Simulation summary

DFT (r2SCAN) predicts that Pt2Co3Ni3 (C2/m) (remark: doubtful: it includes the strain energy of another functional's geometry) has an energy of formation of -0.05 eV per atom.
DFT (LDA) gives Se substituting for P (site 2 of 2) in B5P3As2 (Imm2) (1 in 9) a calculated widest gap near the Fermi level of 0.852 eV and a calculated gap between filled and empty levels of 0.000 eV.
DFT-PBEsol gives sodium lithium yttrium selenide (NaLiY2Se4) (C2/m, #12) a shortest distance between two atoms of 2.828 Å.
DFT (LDA) gives GaAlNP (R3m, #160) a shear modulus (Hill average) of 55.14 GPa, a Young's modulus (Hill average) of 142.5 GPa, an elastic constant C11 of 182.6 GPa, an elastic constant C12 of 75.19 GPa, an elastic constant C13 of 65.65 GPa and an elastic constant C33 of 261.1 GPa.
DFT-PBEsol predicts that an intermetallic CdPb(11-20) slab (R-3m, #166) (11.8 Å thin film) has a work function of 3.84 eV.
rev-vdW-DF2 gives the neutral point defect V_Si (site 4 of 5) in Si5C (P-6m2, #187) (calculated in a cell of 36 atoms) a density of states within about 0.4 eV of the Fermi level of 0.196 states/eV per atom.
DFT (LDA) predicts that the neutral point defect V_Ga (site 2 of 2) in gallium indium nitride (Ga2InN3) (P3m1, #156) (24-atom supercell, referenced to the pure elements) (remark: doubtful: it includes the strain energy of another functional's geometry) has a defect formation energy of 7.15 eV.
DFT-PBEsol gives hcp Li (P63/mmc) a density of states within about 0.2 eV of the Fermi level of 0.492 states/eV per atom and a mean Fermi velocity of 7.659 10⁵ m/s.
As measured, B4C (R-3m) has a band gap of 2.0 eV (icosahedral). DFT (LDA) gives rhombohedral boron carbide (R-3m, #166) a calculated widest gap near the Fermi level of 1.510 eV and a calculated gap between filled and empty levels of 1.510 eV.
MACE-MPA-0 (machine-learned potential) predicts that a zirconium mononitride(10-10) slab (P6_3/mmc, #194) (8.2 Å thin film) has a surface energy of 1.69 J/m².
r2SCAN+D3(BJ)-ATM gives the (010) facet of strontium calcium zinc phosphide (SrCaZn4P4) (C2/m, #12) (6.0 Å thin film) a surface energy of 0.98 J/m².
PET-OMAD-S (machine-learned potential) predicts that TiNbCN (I-4m2) has a bulk modulus of 267 GPa.
RPBE predicts that a neutral K vacancy in KNa2AuO2 (Pnnm) (24-atom cell) has a calculated widest gap near the Fermi level of 2.169 eV and a calculated gap between filled and empty levels of 0.000 eV.
PET-OMAD-S (machine-learned potential) predicts that an intermetallic AgAu2(010) slab (Immm, #71) (4.1 Å thin film) has a surface energy of 1.21 J/m².
PET-OMat-S (machine-learned potential) predicts that an intermetallic CoGa3(100) slab (P4_2/mnm, #136) (6.3 Å thin film) has a surface energy of 1.37 J/m².
DFT-PBEsol gives a neutral N interstitial in PtPdGeSi (Pmn21) (32-atom cell) a density of states within about 0.4 eV of the Fermi level of 0.256 states/eV per atom.
Experimentally, NaYbS2 (R-3m) has a = 3.902, c = 19.91 Å (α-NaFeO2 type, X-ray diffraction). DFT (r2SCAN) predicts that sodium ytterbium sulfide (NaYbS2) (R-3m, #166) has a lattice constant a of 3.893 Å, a lattice constant c of 19.77 Å, a density of 4.996 g/cm³, a mean distance to the nearest neighbour of 2.741 Å and a shortest distance between two atoms of 2.693 Å.
DFT-PBEsol predicts that LiFe6Si3Ge (R3m, #160) has a net moment of 0.82 μB per atom.
PBEsol+D3(BJ) gives the neutral point defect H_i in indium(III) nitride (F-43m, #216) (calculated in a cell of 32 atoms) a calculated gap between filled and empty levels of 0.000 eV.
SevenNet-0 (machine-learned potential) predicts that the point defect As_Te (next to 1 Hg and 3 Zn) in mercury zinc telluride (HgZnTe2) (P3m1, #156) (on 1 of 18 sublattice sites) has a substitution energy of 0.71 eV.
PET-OMat-S (machine-learned potential) predicts that molybdenum tetraboride (Immm, #71) (remark: without LO-TO splitting) has a top optical phonon of 824 cm⁻¹.
DFT (LDA) predicts that the neutral point defect V_W in niobium tungsten sulfide (NbWS4) (P-6m2, #187) (24-atom supercell, referenced to the pure elements) (remark: doubtful: it includes the strain energy of another functional's geometry) has a defect formation energy of 6.51 eV.
hybrid DFT (HSE06) gives Sn2SSe (Pmn2_1, #31) a calculated band gap of 1.12 eV.
WC predicts that the point defect As_O (site 1 of 2) in scandium aluminate perovskite (8.33% As doping) (remark: doubtful) has a net spin moment of the cell of 0.500 μB and a largest spin moment on one atom of 0.156 μB.
r2SCAN+rVV10 predicts that Te substituting for Br in Na4Br3Cl (Pm-3m) (8.33% Te) has a net spin moment of the cell of 1 μB and a largest spin moment on one atom of 0.439 μB.
RPBE gives CuAu-ordered InGaP2 (P-4m2, #115) an energy of mixing from InP and GaP in the F-43m structure of 21.22 meV/atom.
PBEsol+D3(BJ) predicts that InAlAsSb (Pm, #6) (remark: doubtful: it includes the strain energy of another functional's geometry) has an energy of formation of -0.06 eV per atom.
PET-OMat-S (machine-learned potential) predicts that an indium monotelluride(001) slab (Fm-3m, #225) (12.6 Å thin film) has a surface energy of 0.14 J/m².
DFT-PBEsol gives In2GaTe2Se (P3m1, #156) a lattice constant a of 4.220 Å and a lattice constant c of 10.19 Å.
DFT-PBE gives an intermetallic CuSn4(110) slab (Ccce, #68) (8.5 Å thin film) a surface energy of 0.39 J/m².
DFT-PBEsol predicts that Ni2CuZn (Fm-3m) has a density of states within about 0.4 eV of the Fermi level of 0.499 states/eV per atom.
DFT (r2SCAN) gives the (010) facet of tin silicide (SnSi3) (Fmm2, #42) (H-terminated 4.8 Å slab) an ionization potential of 5.14 eV.